Calculated properties

Calculations on ZrTi₂Al (Cmcm) with r²SCAN (remark: metallic, and in good metals electrons carry most of the heat) yield a bulk over shear modulus of 1.91, a longitudinal sound speed of 6.00 km/s, a transverse sound speed of 3.33 km/s, a mean sound speed of 3.71 km/s, a Debye temperature of 420 K and a minimum lattice thermal conductivity of 1.0 W/(m K).
With r²SCAN + SOC, we obtain for K₃VO₂S₂ (P2₁/c) a valence spin splitting of 0.00 meV, a valence spin splitting coefficient α of 0.00 eV Å, a conduction spin splitting of 0.00 meV and a conduction spin splitting coefficient α of 0.00 eV Å.
Calculations on Ca₄AgGa (P4/mmm) with r²SCAN yield a mean Bader charge (Ca) of 1.15 e, a mean Bader charge (Ag) of -2.46 e and a mean Bader charge (Ga) of -2.15 e.
Calculations on La₅Rh₂Pt₂ (Cmce) with r²SCAN yield a volume of 26 Å³ per atom.
With r²SCAN, we obtain for NbFeGa (P-62m) a nearest neighbours (Fe–Ga) of 2.52 Å and a nearest neighbours (Nb–Fe) of 2.66 Å.
Calculations on LaNb₆Sn₆ (P6/mmm) with r²SCAN yield an interband ε2 (0.5 eV) of 69, an interband ε2 (0.75 eV) of 49, an interband ε2 (1 eV) of 37, an interband ε2 (1.25 eV) of 34, an interband ε2 (1.5 eV) of 27 and an interband ε2 (2 eV) of 19.
With r²SCAN+rVV10 shifted to the HSE06 gap, we obtain for SbAsSe3 (Pnma) a calculated onset above band gap of 0.22 eV, an onset of direct absorption at 10 per μm of 1.53 eV, a direct absorption at 589 nm of 40 per μm and an efficiency of an ideal solar cell 0.5 μm thick by direct absorption of 25.1 %.
With r²SCAN, we obtain for NbPdP (Pnma) a permittivity at 633 nm (ε1) of 4.9 and a permittivity at 633 nm (ε2) of 20.